When the recoil ejection of F from the surface of initially bare cubic TaN(100), then modified (N replaced by 3 F: 5.2 per nm²) (kick along the outward normal to the F atom, which has 2 F-Ta bonds to the surface and is outermost, 0.77 nm² cell at 0 K, one trajectory after a recoil of 6.396 eV) is calculated with r2SCAN molecular dynamics (remark: the fragment may still share charge with the slab where its flight was stopped), the kinetic energy of F along the surface normal at t = 6.85 fs is 5.49 eV, the kinetic energy of F along the surface normal at t = 14.51 fs is 4.12 eV, the kinetic energy of F along the surface normal at t = 21.83 fs is 3.18 eV, the kinetic energy of F along the surface normal at t = 31.92 fs is 2.38 eV, the kinetic energy of F along the surface normal at t = 43.36 fs is 1.95 eV and the kinetic energy of F along the surface normal at t = 53.7 fs is 1.67 eV.